N12 gives the (010) face of Co1 Pt5 (No. 65) (5.8 Å film) (remark: doubtful) a degree of spin polarisation around E_F of -33.61 %.
DFT (PBEsol) gives S substituting for Te in LaAgSeTe (P21/c) (1 in 8) a ΔE_sub of -0.30 eV.
DFT (PBEsol) predicts that a neutral Li interstitial in YCuSe2 (P21/c) (32-atom cell) has a calculated largest E_g near the Fermi energy of 0.742 eV and a calculated gap between the highest occupied and lowest unoccupied levels of 0.000 eV.
hybrid DFT (HSE06) gives the (101) surface of Hf4GeSi (P4/mcc) (8.1 Å film) an electron work function of 3.49 eV.
DFT (PBEsol) predicts that the (0001) face of Hg3 Sr1 (No. 194) (10.2 Å film) has a calculated bandgap energy of 0.00 eV.
hybrid DFT (HSE06) gives the (010) surface of Sn5BiSe6 (C2/m) (6.2 Å film) a calculated bandgap energy of 0.00 eV.
HSE03 predicts that the (100) face of Ni2 P2 Sc1 (No. 139) (5.6 Å film) has an electron work function of 4.34 eV.
TM gives Ni substituting for Sn in CoSn2 (I4/mcm) (6.25% Ni) a DOS within ~0.4 eV of E_F of 0.685 states/eV per atom.
r²SCAN+rVV10 gives a neutral tin-on-calcium antisite in Ca3 Co1 In3 Sn2 (No. 189) (27-atom cell) a DOS within ~0.4 eV of E_F of 0.331 states/eV per atom.
DFT (r2SCAN) predicts that Co3 Fe1 Ga2 (No. 123) (remark: doubtful) has a cell parameter a of 2.878 Å, a cell parameter along the c axis of 8.429 Å and a theoretical density of 8.852 g/cc.
vdW-DF-cx gives Cl substituting for N (site 2 of 2) in orthorhombic MgSiN2 (Pna21) (1 in 16) (remark: doubtful: it includes the strain energy of another functional's geometry) a ΔE_sub of 5.05 eV.
DFT (PBEsol) predicts that the (010) surface of Fe2Pt3Al (Cmmm) (11.7 Å film) has an average distance from each atom to its closest neighbor of 2.588 Å, a film thickness (nucleus to nucleus) of 9.877 Å and a shortest interatomic distance of 2.540 Å.